- monoclinic Hf3Co4As4 in Pm: r²SCAN volume 15.6 A^3/atom
- monoclinic Pb2Ga(SeO3)2BrF2 in P2_1: r²SCAN electron occupation of the 4p subshell per gallium atom 0.7, occupied Ga 4p band centre relative to the VBM -5.14 eV, electron occupation of the 4p subshell per selenium atom 2.1, occupied Se 4p band centre relative to the VBM -5.03 eV, electron occupation of the 4p subshell per bromine atom 5.4, occupied Br 4p band centre relative to the VBM -1.30 eV
- tetragonal Mg3AgAu2 in P4/mmm: r²SCAN V_zz(Ag) 0.79 ×10²¹ V/m², quadrupole asymmetry parameter for silver 0.00
- TiRh2Cu in Pmmn: r²SCAN electronic density of states at the Fermi level N(E_F) 0.78 per eV per atom
- monoclinic Ca(HF)(AsF6)2 in P2_1/c: r²SCAN formation enthalpy -2.59 eV atom⁻¹
- tetragonal CuAg3Zn12 in P4/mmm: r²SCAN mean Bader charge on copper atoms -0.19 e, mean Bader charge on silver atoms -0.37 e, mean Bader charge on zinc atoms 0.11 e
- tetragonal La8Zn in I4/mmm: r²SCAN interband contribution to ε_2 at 3 eV 7.2, interband contribution to ε_2 at 5 eV 3.5
- tetragonal LaRuGeSi2 in I4mm: r²SCAN electron occupation of the 5d subshell per lanthanum atom 2.2, occupied La 5d band center relative to the Fermi level -2.93 eV, electron occupation of the 4f subshell per lanthanum atom 0.2, occupied La 4f band center relative to the Fermi level -1.78 eV, electron occupation of the 4d subshell per ruthenium atom 7.6, occupied Ru 4d band center relative to the Fermi level -2.65 eV
- trigonal SrAgGaF6 in P-31c: r²SCAN B/G 3.03, longitudinal wave velocity 3.81 km/s, v_t 1.82 km/s, average acoustic velocity 2.05 km/s, Θ_D 250 K, κ_min 0.70 W/mK
- orthorhombic C2H8N6O2 in Pna2_1: HSE06 computed energy gap 6.75 eV
- orthorhombic Sr5GeBi2 in Pnma: r²SCAN+SOC valence-band spin splitting 0.00 meV, valence-band linear Rashba/Dresselhaus spin-splitting coefficient 0.00 eV Å, spin-orbit-induced spin splitting in the conduction band 0.00 meV, linear spin-splitting coefficient of the conduction band 0.00 eV Å
- rhombohedral Y2RhTe in R3m: r²SCAN+rVV10 NN Y–Rh separation 2.77 Å, NN Y–Te separation 3.16 Å
- 12H-Na2Ba6Mn2Ru2O17: r²SCAN+U mean Bader charge on sodium atoms 0.88 e, mean Bader charge on barium atoms 1.62 e, mean Bader charge on manganese atoms 1.94 e, mean Bader charge on ruthenium atoms 2.01 e, mean Bader charge on oxygen atoms -1.14 e
- monoclinic Li3CuNp2Se6 in C2/m: r²SCAN shifted to the HSE06 gap n (E ∥ b, λ = 589 nm) 1.56, index of refraction at 589 nm along a principal axis tilted 6° from a 1.66, n(589 nm) nearly ⊥ ab 2.47
- monoclinic ThPtH in P2_1/m: r²SCAN average interband ε₂ between 800 and 2500 nm 16
- Rh3IrB3 in R-3: r²SCAN orbital-resolved DOS at E_F for Rh 4d (eV⁻¹ per Rh atom) 0.68, orbital-resolved DOS at E_F for Ir 5d (eV⁻¹ per Ir atom) 0.48, orbital-resolved DOS at E_F for B 2p (eV⁻¹ per B atom) 0.10
- Cs2RbHgH5 in I4/mcm: HSE06 computed min. direct gap 3.58 eV, bandgap calculated with spin–orbit coupling (SOC) 3.58 eV, computed direct gap E_g,dir with spin-orbit coupling included 3.58 eV
- FeCo4 in R-3m: r²SCAN magnetic moment 2.11 μB/atom; vs measured: Fe0.2Co0.8 (alloy): saturation moment per atom 1.95 μB
- rhombohedral Nb2VMo2 in R-3m: r²SCAN (remark: metallic, and in good metals electrons carry most of the heat) B/G 2.97, longitudinal wave velocity 5.90 km/s, v_t 2.84 km/s, average acoustic velocity 3.20 km/s, Θ_D 378 K, κ_min 1.0 W/mK
- monoclinic LiAcO(TeO3) in P2_1/m: r²SCAN electron effective mass m_e* along the b direction 2.9 m₀, electron effective mass along a direction 4° from [101] 4.3 m₀, electron effective mass along a direction 10° from [10−1] 6.2 m₀
- rhombohedral Ca3Pd2Ga7 in R-3m: r²SCAN electron occupation of the 4d subshell per palladium atom 9.4, occupied Pd 4d band center relative to the Fermi level -3.31 eV, electron occupation of the 4s subshell per gallium atom 1.2, occupied Ga 4s band center relative to the Fermi level -6.39 eV, electron occupation of the 4p subshell per gallium atom 2.4, occupied Ga 4p band center relative to the Fermi level -3.14 eV
- C11H9ClN4OS2 in P-1: r²SCAN+rVV10 electron effective mass m_e* along the c direction 3.9 m₀
- hexagonal Sc2MnCo3 in P6_3/mmc: r²SCAN (remark: metallic, and in good metals electrons carry most of the heat) B/G 2.95, longitudinal wave velocity 5.33 km/s, v_t 2.58 km/s, average acoustic velocity 2.89 km/s, Θ_D 354 K, κ_min 0.99 W/mK
- hexagonal La3IrAl3Si2 in P-62m: r²SCAN orbital-resolved DOS at E_F for La 5d (eV⁻¹ per La atom) 0.48, orbital-resolved DOS at E_F for La 4f (eV⁻¹ per La atom) 0.047, orbital-resolved DOS at E_F for Ir 5d (eV⁻¹ per Ir atom) 0.23, orbital-resolved DOS at E_F for Al 3p (eV⁻¹ per Al atom) 0.17, orbital-resolved DOS at E_F for Si 3p (eV⁻¹ per Si atom) 0.073
- triclinic C32H30N10O4S2 in P-1: r²SCAN+rVV10 NN H–N separation 1.01 Å, NN C–H separation 1.08 Å, NN C–N separation 1.33 Å, minimum C–C interatomic distance 1.34 Å, NN O–S separation 1.44 Å
- orthorhombic CsZn2HP2O8 in Cmce: r²SCAN single-crystal elastic constant C44 23.1 GPa, single-crystal elastic constant C55 21.2 GPa, single-crystal elastic constant C66 11.9 GPa
- monoclinic Zr3NiGe3 in C2/m: r²SCAN electron occupation of the 4d subshell per zirconium atom 3.2, occupied Zr 4d band center relative to the Fermi level -2.30 eV, electron occupation of the 3d subshell per nickel atom 8.9, occupied Ni 3d band center relative to the Fermi level -2.37 eV, electron occupation of the 4s subshell per germanium atom 1.3, occupied Ge 4s band center relative to the Fermi level -9.46 eV
- monoclinic Li5ReO6 in C2/m: HSE06 computed energy gap 3.62 eV
- trigonal ScZrTi in P-3m1: r²SCAN product of resistivity and electron mean free path along the least favourable axis 41.9 ×10⁻¹⁶ Ω m², transport spin polarization 9 %
- CsSnPO4 in Pnma: r²SCAN NN P–O separation 1.51 Å, NN Sn–O separation 2.14 Å, NN Cs–O separation 3.02 Å
- tetragonal BaMn2Bi2 in I4/mmm: r²SCAN+rVV10 shifted to the HSE06 gap computed absorption edge offset above E_g 0.36 eV, absorption threshold for vertical transitions at α = 10 μm⁻¹ 1.44 eV, 589 nm absorption coefficient due to k-conserving transitions 29 per μm, theoretical maximum power conversion efficiency of a 0.5 μm thick solar cell from direct absorption 17.3 %
- rhombohedral SrMgPd4Sb2 in R-3m: r²SCAN bare intraband plasma frequency ħω_p 4.51 eV, smallest principal Drude plasma energy ħω_p 1.73 eV, lowest bulk plasmon energy 12.04 eV, solar absorptance of an opaque sample 43 %, VLT (10 nm film) 32 %, width of the photon-energy range with hyperbolic dispersion 0.43 eV